* exchange reaction TiH3Br(g) + AlH3(g) → TiH4(g) + AlH2Br(g): collision-limit rate theory on ωB97M-V//ωB97X-D3(BJ) (remark: not checked against measurements; no saddle was found, and the real rate may be far lower; the pair may be trapped as a complex) log10 of an upper bound on the reaction probability per collision (100 °C, high-pressure limit) -6.4, log10 of an upper bound on the reaction probability per collision (200 °C, high-pressure limit) -5.1, log10 of an upper bound on the reaction probability per collision (300 °C, high-pressure limit) -4.2, log10 of an upper bound on the reaction probability per collision (400 °C, high-pressure limit) -3.6